DFT results

compound, case, method, remark, reaction energy for uptake of the ligand [eV]
"a-Al2O3 surface, F surface density 7.2 nm⁻²", "reaction Al(CH3)* + F* + CH4(g) → Al(CH3)2* + HF(g) at a top Al atom (originally bonded to 2 O and 2 F), 1.11 nm² surface cell", RPBE//r2SCAN+rVV10, "not checked against measurements; a state may be metastable; one patch of a glass that a learned potential made; the surface is metastable, as it has a lower form", 2.15